Computed values

We ran r2SCAN meta-GGA on Ti2NbN in No. 166 and found that its CIELAB lightness L* is 77, its CIELAB a* (+ red, − green) is 0.00, its CIE 1976 b* coordinate is 1 and its C*ab is 1. We ran r²SCAN+rVV10 on ordered Sr0.5Ca0.5AuBi in No. 164 and found that its magnitude of the Ca quadrupole coupling constant is 0.305 MHz, its highest zero-field quadrupole resonance frequency of the Ca nuclei is 0.065 MHz, its main component Vzz of the EFG tensor at Bi is -46.7 ×10²¹ V/m², its electric field gradient asymmetry η at the bismuth nucleus is 0.00, its magnitude of the Bi quadrupole coupling constant is 476 MHz and its highest zero-field quadrupole resonance frequency of the Bi nuclei is 79.4 MHz. When GaAl2CrS6 in C2/c is calculated with r²SCAN shifted to the HSE06 gap, the theoretical absorption onset energy minus bandgap is 0.28 eV, the direct absorption onset at α = 10 μm⁻¹ is 3.01 eV, the direct-transition absorption coefficient α(589 nm) is 0.00 per μm and the ideal solar cell efficiency for a 0.5 μm thick absorber with direct absorption only is 12.1 %. We ran r2SCAN meta-GGA on La2PdZn3 in No. 69 and found that its shortest Zn–Zn distance is 2.59 Å, its nearest-neighbour bond length d(Pd–Zn) is 2.63 Å, its nearest-neighbour bond length d(La–Pd) is 3.19 Å and its nearest-neighbour bond length d(La–Zn) is 3.21 Å. When Co3In2Ge2 in No. 12 is calculated with r2SCAN meta-GGA, the average net Bader charge per Co atom is -0.24 e, the average net Bader charge per In atom is 0.43 e and the average net Bader charge per Ge atom is -0.07 e. We ran r2SCAN meta-GGA on Mn (manganese) in No. 213 and found that its CIELAB lightness L* is 78, its CIELAB a* (+ red, − green) is 1, its CIE 1976 b* coordinate is 3 and its C*ab is 3. We ran r2SCAN meta-GGA on NASICON-type lithium zirconium phosphate in No. 167 and found that its electric field gradient asymmetry η at the phosphorus nucleus is 0.14. We ran HSE06 hybrid DFT on Au4In3Sn2Sb in No. 156 and found that its theoretical SOC-corrected band gap is 0.00 eV. When Ca4AsTe2Cl in No. 10 is calculated with r²SCAN+rVV10, the ΔE_hull is 47 meV atom⁻¹, the cohesive energy per atom is 4.19 eV per atom, the density is 3.78 g cm⁻³ and the SOC-corrected formation energy is -1.904 eV per atom. We ran r2SCAN meta-GGA on Sc8Se in P-62m and found that its plasma frequency ωp is 2.40 eV, its RMS Fermi velocity is 2.17 ×10⁵ m/s, its ρλ is 19.8 ×10⁻¹⁶ Ω m², its lowest Drude plasma frequency is 1.49 eV, its ωp,max is 3.59 eV and its figure of merit ρλ along the optimal transport axis is 9.63 ×10⁻¹⁶ Ω m². We ran r²SCAN+rVV10 on ordered BeBr1.5Cl0.5 in No. 8 and found that its shear modulus is 7.3 GPa, its tensile modulus is 18.2 GPa, its ν is 0.25, its density is 3.21 g cm⁻³, its inverse volume compressibility is 10.4 GPa and its universal anisotropic index is 3.1. We ran r²SCAN+rVV10 on Zr2TaS6 in C2/m and found that its C11 is 42.5 GPa, its C12 is 16.9 GPa, its C13 is 30.0 GPa, its C22 is 156 GPa, its C23 is 21.4 GPa and its C33 is 113 GPa.